triclinic BiTl₂FeO₆ (P1, No. 1) (ferromagnetic alignment) was studied in r2SCAN meta-GGA, where its V/N equals 13.7 Å³/atom.
Within SevenNet-0 (machine-learned potential), CdCu7S5Se3 (P3m1) is found to have a V/N of 19.7 Å³/atom.
Within rVV10, monoclinic V₃HfSSe₇ (Cm, No. 8) is found to have a V/N of 21.8 Å³/atom.
tetragonal CrAl₃ (I4/mmm, No. 139) was studied in r2SCAN meta-GGA (remark: not the ground state; doubtful), where its V/N equals 14.7 Å³/atom.
Within r2SCAN meta-GGA, trigonal Nb₃CoNi₂Si₃ (P3m1, No. 156) (+0.5% (0001) biaxial strain) is found to have a V/N of 15.0 Å³/atom.
orthorhombic Ti₅W (Amm2, No. 38) was studied in r2SCAN meta-GGA, where its V/N equals 16.9 Å³/atom.
trigonal Ir₂Ni (P3̄m1, No. 164) (-1.5% (112̄0) biaxial strain) was studied in r2SCAN+rVV10, where its V/N equals 12.8 Å³/atom.
Within HSE06 hybrid DFT, InAl3N3Sb (Cm) is found to have a V/N of 16.2 Å³/atom.
rhombohedral Sc₄PdNi₃ (R3̄m, No. 166) (-1% (0001) biaxial strain) was studied in r2SCAN meta-GGA, where its V/N equals 16.1 Å³/atom.
Within DFT (PBEsol), tetragonal CdZn₃Se₄ (I4̄2m, No. 121) is found to have a V/N of 23.7 Å³/atom.
Within r2SCAN+D3(BJ), monoclinic CdPO₂F (P2₁/m, No. 11) is found to have a V/N of 14.1 Å³/atom.
rhombohedral InGaMgO₄ (R3m, No. 160) was studied in r2SCAN meta-GGA, where its V/N equals 11.6 Å³/atom.